{"formula": "monoclinic Au3 P7 Sn1", "sg": "P21/m", "xc": "r2SCAN+rVV10", "formation energy [eV per atom]": -0.13}
{"formula": "tetragonal Ga5 Ni1", "sg": "I4/mcm", "xc": "r2SCAN", "K0 [GPa]": 91}
{"formula": "Cu2HgSnS4", "sg": "I-42m", "xc": "HSE06", "mean atomic volume [Å³/atom]": 21.6}
{"formula": "orthorhombic N1 Ti4", "sg": "Cmmm", "xc": "r2SCAN", "surface energy of the most stable facet and termination in the N-rich limit [J/m^2]": 2.09}
{"formula": "tetragonal Al2 Au2 Nd1", "sg": "P4/nmm", "xc": "r2SCAN", "K0 [GPa]": 109}
{"formula": "tetragonal In2 S2 Te1", "sg": "I41md", "xc": "G0W0 from r2SCAN (with r2SCAN's spin-orbit coupling added)", "calculated G₀W₀+SOC gap difference Eg(direct) − Eg(fundamental) [eV]": 0.00}
{"formula": "2H-silicon carbide", "case": "Sb_Si", "xc": "the study of a defect (r2SCAN, against HSE06's band edges)", "E_f(defect) at EF = (EV + EC)/2 for the most favorable chemical potentials [eV]": 3.17}
{"formula": "(1 0 0)-oriented tetragonal B1 Ta4 Zn1 surface", "sg": "P4/mcc", "xc": "PBEsol", "electron work function [eV]": 4.31}
{"formula": "(1 1 0)-oriented triclinic sodium orthoplumbate surface", "sg": "P-1", "xc": "r2SCAN+rVV10", "surface energy σ [J/m^2]": 0.64}
{"formula": "LiSrP", "sg": "P63/mmc", "xc": "r2SCAN+rVV10", "total magnetic moment per atom [μ_B/atom]": 0.00}
{"formula": "ZnBe3Te4", "sg": "I-42m", "xc": "HSE06", "calculated minimum vertical gap between the valence and conduction bands [eV]": 2.72, "calculated band gap with SOC [eV]": 2.41}
{"formula": "trigonal Al1 La1 O6 Te1", "sg": "P312", "xc": "r2SCAN", "calculated band gap [eV]": 4.31}
{"formula": "tetragonal Ge3 La2 Ni4 Zn1", "sg": "P-4m2", "xc": "r2SCAN", "total magnetic moment per atom [μ_B/atom]": 0.00}
{"formula": "orthorhombic Cu1 Mg4 Y1", "sg": "Cmmm", "xc": "r2SCAN", "density [g/cm3]": 3.15, "decomposition energy ΔEd (compound minus competing phases) [meV/atom]": -3, "cohesive energy [eV per atom]": 2.61, "electronic density of states at the Fermi level N(EF) [per eV per atom]": 0.49}
{"formula": "tetragonal Ge2 Hf3", "sg": "P4/mbm", "case": "B_i", "xc": "r2SCAN", "binding energy of an extra boron atom to the host lattice [eV]": 0.45, "volume change on inserting one B atom [Å³]": 5.7, "ΔM_tot of the cell on adding one B atom [μB]": 0.00}
{"formula": "Ba3Pt2Zn2As4", "sg": "P-3m1", "xc": "r2SCAN", "total magnetic moment per atom [μ_B/atom]": 0.00}
{"formula": "(10-17)-oriented rhombohedral In2 O6 Pb1 Zn1 surface", "sg": "R3", "xc": "r2SCAN", "remark": "may be polar", "surface energy σ [J/m^2]": 1.14}
{"formula": "orthorhombic Sc1 Te3", "sg": "Cmcm", "xc": "r2SCAN+D4", "mean atomic volume [Å³/atom]": 28.1}
{"formula": "orthorhombic Ba1 N8 Si6", "sg": "Imm2", "case": "start: r²SCAN, carriers: electrons", "xc": "G0W0 from r2SCAN, with spin-orbit coupling where it matters, averaged at 300 K, over all directions", "mean G₀W₀ electron effective mass [mₑ]": 1.28}
{"formula": "(0 1 0)-oriented orthorhombic O32 Pd23 Sr8 Ta1 surface", "sg": "Imm2", "xc": "r2SCAN", "surface energy σ [J/m^2]": 1.56}
{"formula": "tetragonal C2 La1 Rh1", "sg": "P41", "xc": "r2SCAN", "K0 [GPa]": 150}
{"formula": "tetragonal Bi2 Co1 Fe1 O6", "sg": "P4mm", "xc": "r2SCAN", "mean atomic volume [Å³/atom]": 13.1}
{"formula": "(0 0 1)-oriented α-diniobium carbide surface", "sg": "Pnma", "xc": "r2SCAN+rVV10", "electron work function [eV]": 3.77}
{"formula": "(0 1 0)-oriented beta-lead orthovanadate surface", "xc": "r2SCAN", "surface energy σ [J/m^2]": 0.37}
{"formula": "hexagonal Na6 O4 Zn1", "sg": "P63mc", "xc": "r2SCAN+rVV10", "shear modulus G [GPa]": 31, "E [GPa]": 80}
{"formula": "monoclinic Al2 Ge1 N4 Zn1", "sg": "Pc", "xc": "r2SCAN", "mean atomic volume [Å³/atom]": 10.9}
{"formula": "monoclinic Al1 Mg4", "sg": "C2/m", "xc": "r2SCAN+rVV10", "mean atomic volume [Å³/atom]": 20.9}
{"formula": "Ge32OSe31", "sg": "Pm-3m", "xc": "r2SCAN", "formation energy [eV per atom]": -0.13}
{"formula": "CdZn2Te3", "sg": "Cc", "xc": "a fit to the RPA's screening (on r2SCAN's bands)", "inverse range of the dielectric screening [Å⁻¹]": 1.16}
{"formula": "cubic Cl6 Na1 Rb2 Sb1", "sg": "Fm-3m", "xc": "r2SCAN+rVV10", "density [g/cm3]": 2.97, "decomposition energy ΔEd (compound minus competing phases) [meV/atom]": 28, "cohesive energy [eV per atom]": 3.13}
{"formula": "cubic Rh1 Sn1 Ta1", "sg": "F-43m", "xc": "r2SCAN+rVV10", "minimum site-exchange energy of two unlike atoms [eV]": 3.05}
{"formula": "monoclinic As2Se3", "sg": "P21/c", "case": "interstitial P", "xc": "the study of a defect in DD-RSH-CAM (with r2SCAN+rVV10's lattice and size correction)", "donor level below the CBM (DD-RSH-CAM) [eV]": 1.30, "defect acceptor level above the VBM (DD-RSH-CAM) [eV]": 0.95, "min(ET − EV, EC − ET) for the deepest defect level in DD-RSH-CAM [eV]": 0.95}